RhCoAl$_2$ intermetallic [Pm$\bar{3}$m, No. 221] by DFT (r2SCAN) (remark: doubtful: it includes the strain energy of another functional's geometry) → ΔH$_f$ -0.86 eV per atom
CoRu2Au [P4/mmm] by r2SCAN-L (remark: doubtful) → ΔH$_f$ 0.35 eV per atom